Computed values

Compound & Symmetry & System & Functional & Remark & Result \\
\hline
Ti(HI)(NH)I$_{3}$ adsorbed on the N/Ti-terminated TiN(100) surface & - & - & RPBE//rev-vdW-DF2 & the same calculation in rev-vdW-DF2 missed its lab check & formation energy (against Ti(s), HI(g), NH3(g) and H2(g)) -5.21 eV \\
gaseous SnH2(py) & - & name: dihydrido(pyridine)tin & ωB97M-V//ωB97X-D3(BJ) & - & C 2p share of the extra electron's orbital in the relaxed anion 72 %; N 2p share of the extra electron's orbital in the relaxed anion 24 %; root-mean-square radius of the extra electron's orbital in the relaxed anion 2.0 Å \\
the gas-phase dissociative ionization e⁻ + SiMe3(OEt) → SiMe3 + OEt⁺ (rearranged) + 2 e⁻ & - & - & B2GP-PLYP-D3(BJ)//ωB97X-D3(BJ) & not checked against measurements & thermochemical threshold energy at 0 K 11.31 eV \\
Rh(211) with adsorbed cyclo-CH$_{2}$CH$_{2}$CH$_{2}$CHCH & - & - & rev-vdW-DF2 & this method missed its lab check & adsorption energy (negative if bound) -1.88 eV; formation energy (against CH4(g) and H2(g)) 2.93 eV \\
amorphous indium zinc oxide with an atomic In:Zn ratio of 1:2 & - & O atom (bonded to 1 In and 3 Zn; 3.34 Å from the defect) at an O vacancy holding two H (charge +2; as one H on metal and a hydroxyl; the missing O was bonded to 2 In and 2 Zn; nearest metals Zn at 2.0 Å, In at 2.1 Å, In at 2.6 Å, Zn at 3.0 Å and Zn at 3.0 Å) & HSE06 on r2SCAN geometries & such values missed their lab check; a learned potential made the glass & quadrupole coupling C_Q of ¹⁷O -2.78 MHz \\
adlayer of CH on the Si-terminated (111) surface of C54 TiSi$_{2}$ & - & in-plane cell area 1.36 nm² & r2SCAN+rVV10//rev-vdW-DF2 & not checked against measurements; lies above a mixture of thinner and denser layers in rev-vdW-DF2; may be too high, as it was run without spin & mean formation energy per adsorbate (6.6 per nm², against CH4(g) and H2(g)) 1.34 eV \\
ZrN & Fm-3m & - & RPBE on rescaled r2SCAN geometries & - & bulk density of states at the Fermi level 0.344 states/(eV atom) \\
N dangling bond (backed by two Si) with added H near the interface of SiO2 on Si3N4 & - & z = 4.4 Å into amorphous Si$_{3}$N$_{4}$, with z = 0 at interface 1 & hybrid DFT (HSE06) & one site in one model; a lower structure may be missing; not checked against measurements & passivation reaction energy (negative if exothermic) exchanging atoms with H2 molecules (Fermi level at mid-gap of amorphous Si3N4) -1.69 eV \\
chlorine-terminated (100) surface of Si$_{0.5}$Ge$_{0.5}$ in the 2×1 reconstruction, each dimer atom singly capped, following adsorption of 6.5 oxygen atoms per square nanometer & - & surface area of 1.23 nm² per cell & HSE06//r2SCAN+rVV10 & a rebuilt layer, which a real surface needn't reach; one random arrangement of the alloy; r2SCAN+rVV10 missed its lab check on level shifts & highest occupied level of the slab's upper half (relative to vacuum) -6.38 eV; lowest unoccupied level of the slab's upper half (relative to vacuum) -4.51 eV \\
gas-phase dissociation GeF(dmamp)⁻ (rearranged) → GeF + dmamp⁻ & - & dmamp: 1-dimethylamino-2-methyl-2-propoxo & ωB97M-V//ωB97X-D3(BJ) & not checked against measurements; the ion is at best metastable; a dipole-bound anion wouldn't show in this basis & dissociation energy at 0 K 2.62 eV \\
Si-H/NH-terminated β-Si$_{3}$N$_{4}$(0001) (6.0 and 6.0 nm⁻², respectively) & - & RuO4 adsorbed, A = 1.50 nm² per cell & transition-state theory on HSE06-D3(BJ)//r2SCAN+rVV10 & not checked against measurements; an electron probably moves on adsorption & Arrhenius activation energy of molecular desorption (250 °C) 0.42 eV; log10 of the rate constant of molecular desorption in s⁻¹ (150 °C) 10.0; log10 of the rate constant of molecular desorption in s⁻¹ (250 °C) 11.0; log10 of the rate constant of molecular desorption in s⁻¹ (350 °C) 11.7; log10 of the rate constant of molecular desorption in s⁻¹ (450 °C) 12.1 \\
bare Ru(0001) & - & C atom (bonded to 3 H and N; one of 3 alike) of intact adsorbed NMe3, coverage 0.99 per nm² & r2SCAN ΔSCF on r2SCAN+rVV10 geometries & its lab check passed, but had no case like this & core-level C 1s binding energy (from the Fermi level, calibrated to one measured line) 285.54 eV \\
Si(100)-(2×1) with two Cl per dimer, one on each dimer atom & - & reaction Cl* + Si2H6 → H* + SiH2(SiH3)Cl, A = 1.18 nm² per cell & HSE06-D3(BJ)//r2SCAN+rVV10 & r2SCAN+rVV10 missed its lab check on barriers & transition-state energy (relative to the separated reactants) 1.23 eV \\
the gas-phase dissociation ZnMe(OSiMe3)⁺ → ZnMe⁺ + OSiMe3 & - & - & ωB97M-V//ωB97X-D3(BJ) & not checked against measurements & dissociation energy at 0 K 3.10 eV \\
polar orthorhombic (Pca21) ZrO$_{2}$ with La on 6.25% of the cation sites and Mo on 3.12% of the cation sites & - & fully relaxed, single Zr$_{29}$La$_{2}$MoO$_{64}$ SQS & DFT (r2SCAN) & not checked against measurements & mean optical permittivity 5.06 \\
m-HfO$_{2}$ & - & Ir$_{i}$ defect, total magnetic moment 1 μB for q = 0 and 0 μB for q = -1, metastable configuration at q = 0 & DD-r2SCAN & one charge is never the lowest (negative U); such barriers missed their lab check, and real ones can be far lower & classical capture barrier from the configuration-coordinate curves (electron capture at charge 0) 0.49 eV; Marcus capture barrier (electron capture at charge 0) 0.51 eV \\